DFT results

| Compound | Space group | Functional | Result | expt. |
|---|---|---|---|---|
| RbMoO3F | P21/m | HSE06 hybrid DFT | calculated Eg^dir 4.77 eV | - |
| LiGe2Br5 | C2/c, monoclinic | r2SCAN+rVV10 | calculated Eg^dir 2.65 eV | - |
| caesium thorate (Cs2ThO3) | P63/mcm, hexagonal | HSE06 hybrid DFT | calculated Eg^dir 4.01 eV | - |
| Na2VO2N | C2/c | HSE06 hybrid DFT | calculated Eg^dir 2.98 eV | - |
| half-Heusler BiMgLi | - | HSE06 hybrid DFT | calculated Eg^dir 1.07 eV | band gap 0.4 eV (antifluorite type) |
| PbCl2-type strontium difluoride | - | HSE06 hybrid DFT | calculated Eg^dir 9.30 eV; ρ 4.65 g/cm^3; decomposition energy (negative if stable) 47 meV/atom | SrF2 (fluorite, Fm-3m): density 4.25 g/cm³ (directly measured, not X-ray density) |
| PdP4S5 | Pbca | r2SCAN+rVV10 | calculated Eg^dir 1.58 eV | - |
| TiNaRbTe3 | Cmcm, orthorhombic | HSE06 hybrid DFT | calculated Eg^dir 1.33 eV | - |
| tetragonal perovskite barium metatitanate | - | HSE06 hybrid DFT | calculated Eg^dir 3.77 eV | smallest direct gap 3.13 eV (tetragonal, single crystal, 298 K, from k^2 extrapolation, optical absorption edge) |
| CdSb2Po2Br4 | P3m1 | HSE06+D3 | calculated Eg^dir 1.06 eV; ρ 6.45 g/cm^3; decomposition energy (negative if stable) 33 meV/atom | - |
| AlNaGeO4 | I-4, tetragonal | HSE06 hybrid DFT | calculated Eg^dir 6.16 eV | - |
| KHBr2 | I4/mcm, tetragonal | HSE06 hybrid DFT | calculated Eg^dir 5.54 eV; ρ 2.87 g/cm^3 | - |
| barium metaborate (BaB2O4) | P21/c, monoclinic | r2SCAN meta-GGA | calculated Eg^dir 5.27 eV | - |
| MgCs3H5 | I4/mcm, tetragonal | HSE06 hybrid DFT | calculated Eg^dir 3.47 eV | - |
| NaYCl4 | P-1 | HSE06 hybrid DFT | calculated Eg^dir 5.87 eV | - |
| SnCaI4 | Pmm2, orthorhombic | HSE06+D3 | calculated Eg^dir 1.92 eV; calculated band gap including spin-orbit coupling 1.64 eV; ρ 4.70 g/cm^3; decomposition energy (negative if stable) 61 meV/atom | - |